Within r2SCAN, an O atom (bonded to 3 In; to 3 In and 1 Zn without the defect; 3.10 Å from the defect) at interstitial H (charge +1; as a hydroxyl; nearest metals Zn at 2.3 Å, In at 2.5 Å, In at 2.5 Å, In at 2.7 Å and In at 2.8 Å) in amorphous In-Zn-O with In:Zn = 1:3 (remark: such values missed their lab check; a learned potential made the glass) is found to have a ¹⁷O quadrupole coupling C_Q (eQV_zz/h) of 4.89 MHz and an EFG asymmetry parameter η of 0.78.
The recoil ejection of F from the surface of H-terminated Si<sub>0.5</sub>Ge<sub>0.5</sub>(100)-(2×1) (one H per dimer atom) after addition of 2.4 HF per nm² (kick along the outward normal to the F atom, which has 1 F-Si bond to the surface and is outermost, 1.22 nm² cell at 0 K, one trajectory after a recoil of 5.374 eV, the departing fragment being the kicked atoms with any ligands that hung on them, less any that have broken away) was studied in r2SCAN molecular dynamics (remark: may be off, as the trajectory didn't conserve energy well), where its vertical rise of the escaping fragment at 7.6 fs equals 0.53 Å, its vertical rise of the escaping fragment at 16.44 fs equals 1.02 Å, its vertical rise of the escaping fragment at 32.94 fs equals 1.50 Å and its vertical rise of the escaping fragment at 112.44 fs equals 2.02 Å.
A substitutional B impurity at the Mg site neighboring a substitutional Ga impurity at the Mg site in rock-salt MgO (charge 0, atom: B with 2 O at 1.38 Å and 1 Ga at 1.91 Å, part of the defect) was studied in r2SCAN ΔSCF (remark: such values missed their lab check, which had only other elements), where its B 1s BE shift referenced to the boron-on-magnesium defect with charge +1 equals -2.82 eV, its B 1s BE shift due to initial-state effects, relative to the B-on-Mg defect at q = +1 equals -2.06 eV and its core-hole screening contribution to the B 1s binding-energy shift with respect to substitutional B_Mg with charge +1 equals -0.76 eV.
The band of the Si-Cl stretch of Cl bonded to Si (one mode per cell) at the reacting site after the step SiMe3Cl → SiMe3* + Cl* on pristine Si(100) in the p(2×2) asymmetric-dimer structure (supercell cross-section 1.2 nm²) was studied in r2SCAN+rVV10 (remark: not checked against measurements; the product may have lower forms), where its out-of-plane IR intensity per cell equals 13 km/mol.
C on O's site next to Sr on Hf's site in monoclinic HfO2 [P21/c] (in its lowest form at each charge) was studied in r2SCAN (remark: not checked against measurements), where its Ω<sub>rel</sub> for q = -1 with E<sub>F</sub> at the valence-band maximum equals 17.8 Å3 and its relaxation volume (charge state -1, electron reservoir at the CBM) equals 16.9 Å3.
Within r2SCAN+rVV10, the band of the rock of CH3 bonded to Si (mixed with the antisymmetric Si-C stretch of CH3 bonded to Si; the 2nd highest in wavenumber of 3 such; 2 modes per cell) at the reacting site before the step SiMe3* → SiMe2* + Me* (earlier: SiMe3(NMe2) dissociates at its bond to NMe2) on pristine Al(111) (supercell cross-section 1.1 nm²) (remark: such values missed their lab check in r2SCAN+rVV10) is found to have an intensity-weighted centroid of the harmonic frequencies of 725 cm^-1.
Within r2SCAN, a Zn atom (bonded to 5 O at 2.00 to 2.17 Å) in amorphous In-Ga-Zn-O (In:Ga:Zn = 2:1:3) (undefected host, quenched structure no. 5) (remark: such values missed their lab check; a learned potential made the glass) is found to have an electric quadrupole interaction constant C_Q(⁶⁷Zn) of 17.6 MHz and an EFG asymmetry parameter η of 0.08.
Interstitial H next to interstitial H in ZrSiO4 [I41/amd] (charge -1, spin 1/2, about C1 symmetry, nucleus: Zr with 8 O at 2.15 to 2.30 Å and 2 H at 2.29 to 2.46 Å, 3.63 Å from the atom with the most spin) was studied in HSE06 (remark: hardly checked against measurements for such a metal; this charge is never the stable one; much of the isotropic part may be the PAW potential's error; the isotropic part is numerically unsure by about 3 MHz; the orbital term is left out, and may be large; the isotropic part lacks core polarization), where its ⁹¹Zr hyperfine interaction tensor eigenvalue closest to zero equals 8.99 MHz, its intermediate-magnitude principal value of the ⁹¹Zr hyperfine tensor equals 11.6 MHz and its ⁹¹Zr principal hyperfine coupling constant of largest magnitude equals 22.2 MHz.
Bi on C's site at the intrinsic stacking fault on (111) in C [Fd-3m] (charge 0, with its carrier, as in a heavily doped crystal) was studied in r2SCAN (remark: not checked against measurements), where its E<sub>seg</sub> at the site nearest the fault plane, negative for binding equals -1.202 eV.
Within rev-vdW-DF2, an ordered monolayer of the phosphonic acid C8H19O3P (R-PO(OH)2 → RPO3H* + ½ H2, R = octyl) on bare Ti(0001) (3.37 molecules per nm², 1 per cell) (remark: r2SCAN+rVV10's magnetism here may be an artefact; a packing that reacted further is lower, so the layer may not last; without spin, though the layer may be magnetic) is found to have a number of gauche dihedrals in the tail chains of 0 per cell, a mean molecule–substrate bond count of 4 per molecule and an average distance from the adsorbate's O to the surface Ti atoms it is bonded to of 2.20 Å.
an unsupported (011) nanosheet comprising 8 cationic layers of orthorhombic Pca21-Hf<sub>0.5</sub>Zr<sub>0.5</sub>O<sub>2</sub> (polar c axis, layer-by-layer Hf/Zr ordering, no adsorbates) was studied in LDA on r2SCAN+rVV10 geometries (remark: not checked against measurements), where its E<sub>rel</sub> of the parent crystal (reference: bulk monoclinic P21/c) equals 43.3 meV per cation.
Within r2SCAN on HSE06 geometries, a substitutional Nb impurity at the Zr site neighboring the O self-interstitial in m-ZrO<sub>2</sub> (charge -2, spin 1/2, about C1 symmetry, nucleus: Nb with 8 O at 2.04 to 2.39 Å, part of the defect and with the most spin) (remark: not checked against measurements) is found to have a nuclear quadrupole coupling constant for niobium-93 of 76.2 MHz.
Within HSE06 on r2SCAN geometries, an O atom (bonded to 3 Ga; 2.59 Å from the defect) at an O vacancy holding one H (charge -1; as H on metal; the missing O was bonded to 1 In and 3 Ga; nearest metals Ga at 1.8 Å, Ga at 2.0 Å, In at 2.5 Å, Ga at 2.5 Å and Ga at 3.1 Å) in amorphous In-Ga-Zn oxide (In:Ga:Zn = 1:4:1) (remark: such values missed their lab check; a learned potential made the glass; metals trap two of the electrons, and in HSE06 such forms are almost never as stable as charge +1) is found to have a ¹⁷O quadrupole coupling C_Q (eQV_zz/h) of 5.38 MHz.
Within DD-PBE0 on HSE06 geometries, a substitutional C impurity at the Si site neighboring a substitutional S impurity at the O site in quartz (SiO<sub>2</sub>) [P3<sub>2</sub>21] (charge -1, spin 1/2, about C1 symmetry, nucleus: Si with 4 O at 1.60 to 1.62 Å, 2.92 Å from the atom with the most spin) (remark: a lower, rearranged state exists; the isotropic part lacks core polarization) is found to have an isotropic ²⁹Si hyperfine parameter A<sub>iso</sub> of -29.1 MHz and a ²⁹Si anisotropic hyperfine parameter b (with A∥ = a + 2b) of -2.88 MHz.
A Si atom (bonded to 3 O at 1.59 to 1.90 Å and 1 Si at 2.35 Å; bonded to the added O; at the Si0.75Ge0.25/SiO2 interface at the channel's upper face) at a Si dangling bond (backed by one Ge, one O and one Si) with added O (charge +1; 0.2 Å into the Si0.75Ge0.25 from the Si0.75Ge0.25/SiO2 interface at the channel's upper face) in a stack of HfO<sub>2</sub>/SiO<sub>2</sub> on strained Si<sub>0.75</sub>Ge<sub>0.25</sub>(001) lattice-matched in plane to Si was studied in r2SCAN ΔSCF on HSE06 geometries (remark: atoms' shifts narrowly missed their lab check; one small model of the interface; the alloy is an ordered stand-in; the defect has rebonded away from its first site; the frozen core made Si's shifts 12% too large in test molecules), where its Si 2p core-level shift (CLS) referenced to the same atom in the defect-free cell equals 2.00 eV.
V adatom on a free-standing 1H-WSe<sub>2</sub> monolayer with a nearest-neighbour Se divacancy in the top layer was studied in r2SCAN+rVV10 (remark: not checked against measurements), where its activation energy for passing through the sheet from above, starting from the landing site equals 2.81 eV and its E<sub>b</sub>(bottom→top) through the sheet, referenced to the landing site equals 0.73 eV.
Within r2SCAN+rVV10, the reaction O-H* + Cu(hfac)(vtms) → O-Cu(vtms)* + Hhfac (first ligand exchange; vtms = vinyltrimethylsilane) on hydroxylated α-Al<sub>2</sub>O<sub>3</sub>(0001), with 15.3 bridging OH per nm² (slab area 1.37 nm² per cell) is found to have a final length of the Cu-O bond formed in the reaction of 1.88 Å.
Within HSE06, a substitutional Mo impurity at the In site in ZB InP (lowest-energy structure taken separately for each charge) (remark: the spin is unsure) is found to have a V<sub>rel</sub> (q = 0) of -10.2 Å3, a biaxial strain coefficient of the formation energy, (001) plane, tensile strain positive, charge state q = 0 of 41 meV/% and a slope of defect formation energy vs. axial tensile strain, uniaxial stress in the [110] direction, q = 0 of 20 meV/%.
the deposition of NiSi<sub>2</sub>(s) from Ni(CO)<sub>4</sub>(g) and 2 SiH<sub>3</sub>N(CH<sub>3</sub>)<sub>2</sub>(g), releasing 2 HN(CH<sub>3</sub>)<sub>2</sub>(g), 4 CO(g) and 2 H<sub>2</sub>(g) was studied in ωB97M-V with measured sublimation enthalpies and rev-vdW-DF2's formation energy of the solid (remark: this method missed its lab check), where its enthalpy change of the reaction at 298 K equals 0.09 eV.
the aqueous cleavage of the Ge-Ge bond of GeH3-GeH3 (a cluster model of germanium) by water (helped by H3PO4) (microsolvated by 3 additional H2O, c(etchant) = 1 mol/L, direct path without an adduct) was studied in LC-ωPBE-D3(BJ)/SMD//B3LYP-D4 (remark: this method missed its lab check; ωB97M-V's barriers for Ge and SiGe are far above those from measured etch rates), where its largest free energy barrier at 25 °C measured from the reactants or any preceding minimum equals 187.6 kJ/mol and its log10(k<sub>Eyring</sub>/s⁻¹) per bond at 25 °C with 1 mol/L etchant equals -20.1.
One N2 molecule in vitreous HfAl<sub>2</sub>O<sub>5</sub> (static, min.-energy site, 1 cell, d(center–nearest atom) = 0.67 Å in pristine glass, min. contact d(N···Al) = 2.02 Å) was studied in r2SCAN+rVV10 (remark: a learned potential made the glass; bonds of the glass change; for the intact gas, which may also react with the glass), where its harmonic wavenumber ν̃ of the highest-frequency guest mode in a rigid glass matrix equals 2430 cm^-1, its 2nd highest guest harmonic frequency in the frozen-host approximation equals 400 cm^-1, its 3rd highest harmonic eigenfrequency of the guest with the glass immobilised equals 320 cm^-1, its 4th highest harmonic frequency of the guest (host atoms fixed) equals 280 cm^-1, its 5th highest harmonic frequency of the guest (host atoms fixed) equals 230 cm^-1 and its 6th highest harmonic frequency of the guest (host atoms fixed) equals 190 cm^-1.
Within r2SCAN+rVV10, the reaction Si-C + CH3OH → Si-OCH3 + H-C of one molecule with one Si-C bond in H-containing amorphous SiOCN (11 at.% H, simulated as Si<sub>40</sub>O<sub>40</sub>N<sub>18</sub>C<sub>10</sub>H<sub>14</sub>) (transition state for one representative 1.84 Å Si–C bond, attacked Si coordinated by 1 O and 3 C, leaving C by 2 H and 2 Si at 105°, 109° and 114° to that bond) (remark: the glass is a bond-switching model) is found to have an imaginary frequency ν‡ with the rest of the glass network frozen of 1121 cm^-1, a Si(attacked)–C(leaving) distance of 2.27 Å, a Si–O distance (attacked atom to the molecule's O) of 1.86 Å, a r(O_mol···H_transferred) of 1.22 Å and an internuclear distance r from the migrating H to the leaving-group C of 1.35 Å.
Within rev-vdW-DF2//r2SCAN+rVV10, the ligand transfer F* + HCl → Cl* + HF, which hands Cl to a top Pb atom (originally bonded to 7 F) on (111) face of β-PbF<sub>2</sub> (1.35 nm^2 surface supercell) (remark: not checked against measurements; may include a rearrangement of the surface; other bonds change too) is found to have a ΔE<sub>r</sub> from isolated reactants to desorbed products of 0.12 eV.
Within HSE06 ΔSCF on r2SCAN geometries, a substitutional F impurity at the O site neighboring a substitutional Ge impurity at the La site in hexagonal La<sub>2</sub>O<sub>3</sub> [P-3m1] (charge +2, on the O site with 6 La at 2.73 Å, atom: F with 5 La at 2.54 to 2.88 Å and 6 O at 2.94 to 3.22 Å, part of the defect) (remark: such values missed their lab check, which had only other elements) is found to have a F 1s BE shift referenced to the fluorine-on-oxygen defect with charge +1 of -0.29 eV.
Within rev-vdW-DF2, SiH<sub>3</sub>CH<sub>3</sub>* → CH<sub>3</sub>* + SiH<sub>3</sub>* on the (111) face of NiSi, Ni/Si-terminated, with 1.9 Cp nm⁻² preadsorbed (cell cross-section 1.54 nm^2) (remark: not checked against measurements; an adsorbed state may be short-lived) is found to have a reaction energy relative to isolated adsorbed species, without coadsorbate interactions of -1.18 eV.
Within LAK + Landauer transport, the fcc Ir(111) / 7 atomic planes of N-terminated rock-salt TaN(111) / fcc Ir(111) junction (listed from the bottom up, matched at 4:3:4 surface cells, strained by up to 0.7%, each crystal's close-packed rows turned from the last one's by 30° then 30°, the two leads aligned) (remark: the same calculation in r2SCAN missed its lab check on sharp joins of pure metals; an idealized interface; a layer is distorted or partly rebuilt) is found to have an areal resistance of 51.0 fΩ m², an average probability of electron reflection of 99.0 % and a Landauer–Büttiker conductance per unit area of 0.01940 ×10¹⁵ S/m².
Within r2SCAN+rVV10, one silver atom on an unsupported, defect-free monolayer of InSe (remark: not checked against measurements) is found to have a through-sheet diffusion barrier from the deepest site of 0.92 eV.
An O atom (bonded to 2 Ga and 1 Zn; 2.72 Å from the defect) at interstitial H (charge -1; as H on metal; nearest metals Ga at 1.5 Å, Zn at 2.1 Å, Ga at 2.5 Å, Ga at 2.8 Å and Ga at 2.9 Å) in amorphous Ga-Zn-O with Ga:Zn = 5:1 was studied in LAK on r2SCAN geometries (remark: such values missed their lab check; a learned potential made the glass; usually not the lowest form at this charge), where its ¹⁷O quadrupole coupling C_Q (eQV_zz/h) equals 5.05 MHz.
Within rev-vdW-DF2, the reaction Rh(CH2CHCH2)2* → Rh(CH2CHCH2)* + CH2CHCH2* on Rh(100) is found to have a r(Rh···C) of the scissile bond in the transition structure of 3.08 Å, a ν<sub>imag</sub> of the transition state (magnitude, slab frozen) of 156 cm^-1, a net QTAIM charge on the adsorbate in the transition state of -0.29 e and a ZPE difference between transition state and initial state of -0.03 eV.
Within harmonic transition-state theory on rev-vdW-DF2, the reaction Ni(iPr-amd)2* → Ni(CH3CH(CH3)NC(CH3)NC(CH3)CH3)(iPr-amd)* + H* on Al-terminated Ni2Al3(10-11) (iPr-amd: N,N'-diisopropylacetamidinate) (remark: this method missed its lab check on barriers; the barrier may be far too high, as the path may not begin at the reactant's lowest pose) is found to have a log10 of the forward rate coefficient in s⁻¹ at 200 °C of -1.4, a log10 of the forward rate coefficient in s⁻¹ at 300 °C of 1.2, a log10 of the forward rate coefficient in s⁻¹ at 400 °C of 3.0, a log10 k<sub>b</sub> (s⁻¹ per site, unit coverages) at 300 °C of -1.3 and a log10 of the reactive sticking probability at 300 °C of 0.0.
Within r2SCAN on r2SCAN+rVV10 geometries, a C atom (in C6H18N3Ti; bonded to 3 H and N; one of 6 alike) of the adsorbed product of the step Ti(NMe2)4 → Ti(NMe2)3* + NMe2* on bare Cu(100) surface (coverage = 0.99/nm2) (remark: the product may have lower forms; the hole is probably overscreened in this small cell; a charge-transfer final state, so the main line may lie higher) is found to have a Bader atomic charge q(C) in the core-hole final state, hole charge counted of -0.75 e and an adsorbate Bader electron gain in the core-hole state (overstates charge transfer) of 0.69.
Within LAK on r2SCAN geometries, an O atom (bonded to 1 In and 2 Ga; 3.63 Å from the defect) at an O vacancy with one H 2.4 Å away (charge -1; as H on metal; the missing O was bonded to 2 Ga and 1 Zn; the metals nearest to the vacant site are Zn at 1.4 Å, Ga at 1.4 Å, Ga at 2.0 Å, Zn at 3.4 Å and Zn at 3.7 Å) in InGaZnO<sub>4</sub> quenched into the amorphous state at 3 K ps⁻¹ (remark: such values missed their lab check; a learned potential made the glass; it may ionize in a larger cell; metals trap two of the electrons, and in HSE06 such forms are almost never as stable as charge +1) is found to have a ¹⁷O quadrupole coupling C_Q (eQV_zz/h) of 4.97 MHz.